Formula  Space group  Case  Method  Remark  Result  lab value
ZrMoNi2Si4  #99  -  PBEsol+SOC  -  density of electronic states g(E) within roughly 0.2 eV on either side of the Fermi level 0.726 states/eV per atom  -
ZrTi2PdSi4  #6  +0.8% biaxial strain in the (010) plane  GGA-PBEsol  -  density of electronic states g(E) within roughly 0.2 eV on either side of the Fermi level 0.435 states/eV per atom; E_strained − E_unstrained 1.232 meV atom⁻¹; mean in-plane stress (negative in compression) 1.686 GPa  -
Ba2Au6SiGe  #99  at 8 GPa  SCAN  doubtful: the k-mesh, or the interpolation on it, may be too coarse  density of electronic states g(E) within roughly 0.2 eV on either side of the Fermi level 0.399 states/eV per atom  -
Hf4S  #221  -  GGA-PBEsol  -  density of electronic states g(E) within roughly 0.2 eV on either side of the Fermi level 0.713 states/eV per atom; Hill-averaged shear modulus G_H 75.93 GPa; E_VRH 192.1 GPa; C11 298.0 GPa; C12 55.63 GPa; C44 55.00 GPa  -
Si2S3  #162  -  LDA+SOC  -  density of electronic states g(E) within roughly 0.2 eV on either side of the Fermi level 0.366 states/eV per atom  -
CoNiGe2Si2  #160  +3% biaxial strain in the (0001) plane  r²SCAN  -  density of electronic states g(E) within roughly 0.2 eV on either side of the Fermi level 0.218 states/eV per atom; mean in-plane stress (negative in compression) 7.714 GPa  -
Mg2LaPt  #63  -  GGA-PBEsol  -  density of electronic states g(E) within roughly 0.2 eV on either side of the Fermi level 0.560 states/eV per atom  -
PbO2  C2/m  -  SCAN  -  density of electronic states g(E) within roughly 0.2 eV on either side of the Fermi level 0.119 states/eV per atom  -
Fe7Pb  #139  -  LDA  -  density of electronic states g(E) within roughly 0.2 eV on either side of the Fermi level 1.046 states/eV per atom; spin polarization around the Fermi energy 2.31 %; largest local magnetic moment (spin contribution) 2.475 μB; E_MCA (positive: easy axis, negative: easy plane) -0.056 meV atom⁻¹; magnetocrystalline anisotropy energy density (positive for an easy axis) -0.760 MJ/m³; M_orb for the most magnetic atomic species 0.057 μB  -
CoPt4Ni3  #139  -  TASK  -  density of electronic states g(E) within roughly 0.2 eV on either side of the Fermi level 1.065 states/eV per atom; spin polarization around the Fermi energy -70.59 %; largest local magnetic moment (spin contribution) 2.297 μB  -
LaCoIn5  P4/mmm  +0.75% shear strain between [100] and [001]  TM  -  density of electronic states g(E) within roughly 0.2 eV on either side of the Fermi level 0.397 states/eV per atom  -
Y2Pt2Co  #71  at 15 GPa  LDA  -  density of electronic states g(E) within roughly 0.2 eV on either side of the Fermi level 0.823 states/eV per atom  -
LaNiSi  #109  on the lattice of SmNiSi  HISS  -  density of electronic states g(E) within roughly 0.2 eV on either side of the Fermi level 0.478 states/eV per atom  -
Ti2FeIr2CuGa2  #115  -1.5% biaxial strain in the (001) plane  BEEF-vdW  -  density of electronic states g(E) within roughly 0.2 eV on either side of the Fermi level 0.485 states/eV per atom; spin polarization around the Fermi energy 18.45 %; largest local magnetic moment (spin contribution) 1.435 μB  -
Ni2AuSn2  #156  -  LDA  -  density of electronic states g(E) within roughly 0.2 eV on either side of the Fermi level 0.416 states/eV per atom  -
Sc4BiSe3  Pmmm  +2.4% uniaxial strain along [010]  HLE17  -  density of electronic states g(E) within roughly 0.2 eV on either side of the Fermi level 0.735 states/eV per atom  -
V6N  #162  -  OFR2  -  density of electronic states g(E) within roughly 0.2 eV on either side of the Fermi level 1.320 states/eV per atom  -
FeCo3Al2  #123  +1% uniaxial strain along [001], other dimensions held  WC  -  density of electronic states g(E) within roughly 0.2 eV on either side of the Fermi level 0.366 states/eV per atom; spin polarization around the Fermi energy 31.26 %; largest local magnetic moment (spin contribution) 2.780 μB; E_MCA (positive: easy axis, negative: easy plane) 0.037 meV atom⁻¹; magnetocrystalline anisotropy energy density (positive for an easy axis) 0.514 MJ/m³; M_orb for the most magnetic atomic species 0.066 μB  -
AgCu5  #155  on the lattice of RhCu5  GGA-PBEsol  -  density of electronic states g(E) within roughly 0.2 eV on either side of the Fermi level 0.320 states/eV per atom  -
CuSn2Te3  #71  on the lattice of AgSn2Te3  GGA-PBEsol  -  density of electronic states g(E) within roughly 0.2 eV on either side of the Fermi level 0.435 states/eV per atom  -
HfRu2Cu  #123  -  rMGGAC  doubtful: the run may have ended in a false, metastable or unconverged electronic or spin state  density of electronic states g(E) within roughly 0.2 eV on either side of the Fermi level 1.010 states/eV per atom; average electron speed at the Fermi level 3.712 10⁵ m/s  -
Nb2V3Mo  #166  -2% biaxial strain in the (0001) plane  HSE  doubtful: the average over energy may be far from the value at the Fermi level itself, and can even change the other way  density of electronic states g(E) within roughly 0.2 eV on either side of the Fermi level 0.372 states/eV per atom  -
Tl8Al  #139  -  r²SCAN  -  density of electronic states g(E) within roughly 0.2 eV on either side of the Fermi level 0.469 states/eV per atom; Hill-averaged shear modulus G_H 4.81 GPa; E_VRH 13.76 GPa; C11 35.01 GPa; C12 32.71 GPa; C13 29.24 GPa  -
FeCo2Ni  #10  -  r2SCAN+SOC  -  density of electronic states g(E) within roughly 0.2 eV on either side of the Fermi level 0.710 states/eV per atom; largest local magnetic moment (spin contribution) 2.852 μB; maximum absolute local orbital moment 0.069 μB  -
Pd2Al  #12  -  r2SCAN+SOC  -  density of electronic states g(E) within roughly 0.2 eV on either side of the Fermi level 0.265 states/eV per atom  -
AgCu  #11  +0.75% uniaxial strain along [001]  TM  -  density of electronic states g(E) within roughly 0.2 eV on either side of the Fermi level 0.315 states/eV per atom  -
GaBi  #87  on the lattice of InBi  AM05  -  density of electronic states g(E) within roughly 0.2 eV on either side of the Fermi level 0.451 states/eV per atom  -
CoPt3Mn4  C2/m  -  HSE  not the ground state  density of electronic states g(E) within roughly 0.2 eV on either side of the Fermi level 0.374 states/eV per atom; spin polarization around the Fermi energy -34.53 %; largest local magnetic moment (spin contribution) 4.190 μB  -
V2Si  #139  -  vdW-DF-C09  -  density of electronic states g(E) within roughly 0.2 eV on either side of the Fermi level 0.582 states/eV per atom; average electron speed at the Fermi level 3.380 10⁵ m/s  -
CoPt3  P4/nmm  -  GGA-PBEsol  -  density of electronic states g(E) within roughly 0.2 eV on either side of the Fermi level 1.374 states/eV per atom; spin polarization around the Fermi energy -15.17 %; largest local magnetic moment (spin contribution) 1.809 μB  CoPt3 (L1_2 ordered, Pm-3m): ordered moment = 1.64 μB (for Co, bulk, chemically ordered, polarized neutron scattering)
NaAu3MnTe4  #215  -  rMS-RPBEl  doubtful  density of electronic states g(E) within roughly 0.2 eV on either side of the Fermi level 0.447 states/eV per atom  -
Sr2Pd4As3  #119  at 6 GPa  GGA-PBEsol  -  density of electronic states g(E) within roughly 0.2 eV on either side of the Fermi level 0.479 states/eV per atom  -